Calculated properties

Compound & Symmetry & Method & Result \\
\hline
In3AlS6 & Cm & r²SCAN+D4 & theoretical band gap 1.0 eV \\
Ca2GeSiN4 & I-4 & TASK & electron effective mass 1.71 m_e \\